Computed values

LaSc2Zn6 intermetallic [P6/mmm, #191] | r2SCAN meta-GGA | EFG V_zz (La) 19.7 ×10²¹ V/m² | EFG asymmetry parameter η at the La site 0.00 | La quadrupolar coupling magnitude 98.0 MHz | highest nuclear quadrupole resonance frequency of lanthanum 21.0 MHz | EFG V_zz (Sc) -2.20 ×10²¹ V/m² | EFG asymmetry parameter η at the Sc site 0.00
Sr4InGe3 [Pmm2] | r2SCAN meta-GGA | EFG V_zz (In) 4.38 ×10²¹ V/m² | EFG asymmetry parameter η at the In site 0.75 | In quadrupolar coupling magnitude 81.7 MHz | highest nuclear quadrupole resonance frequency of indium 13.0 MHz
lanthanum cobalt germanide La3Co2Ge4 [C2/m, #12] | r2SCAN meta-GGA | EFG V_zz (Co) -8.47 ×10²¹ V/m² | EFG asymmetry parameter η at the Co site 0.73 | Co quadrupolar coupling magnitude 86.0 MHz | highest nuclear quadrupole resonance frequency of cobalt 17.4 MHz
La2NiAu3Ga4 [P-4m2] | r2SCAN meta-GGA | EFG V_zz (La) 5.06 ×10²¹ V/m² | EFG asymmetry parameter η at the La site 0.05 | La quadrupolar coupling magnitude 25.2 MHz | highest nuclear quadrupole resonance frequency of lanthanum 5.40 MHz
Ca3NiCu8 [R-3m] | r2SCAN meta-GGA | EFG V_zz (Ni) -3.50 ×10²¹ V/m² | EFG asymmetry parameter η at the Ni site 0.00 | Ni quadrupolar coupling magnitude 13.7 MHz | highest nuclear quadrupole resonance frequency of nickel 6.86 MHz
MgTi2O4 [P21] | r2SCAN+U | EFG V_zz (Mg) -1.32 ×10²¹ V/m² | EFG asymmetry parameter η at the Mg site 0.22 | Mg quadrupolar coupling magnitude 6.35 MHz | highest nuclear quadrupole resonance frequency of magnesium 1.89 MHz